{"formula": "rhombohedral Na2TlInF6", "sg": "R3", "case": "+3% shear deformation between [0001] and [11-20]", "xc": "PBEsol", "remark": "without LO-TO splitting", "top optical phonon [cm-1]": 457}
{"formula": "tetragonal VMnCd", "sg": "I4mm", "xc": "PBEsol", "elastic constant C13 [GPa]": 111.7, "elastic constant C33 [GPa]": 186.9, "elastic constant C44 [GPa]": 70.80, "Poisson's ratio (Hill average)": 0.292, "longitudinal speed of sound in a polycrystal [km/s]": 5.496, "transverse speed of sound in a polycrystal [km/s]": 2.981}
{"formula": "triclinic ZnCd3Sb4P4", "sg": "P1", "xc": "r²SCAN+SOC", "energy of mixing from CdSbP and ZnSbP in the C2 structure [meV/atom]": 0.255}
{"formula": "tetragonal YSc2Rh3", "sg": "P4/mmm", "xc": "MS-B86bl", "energy of formation [eV/atom]": -0.93}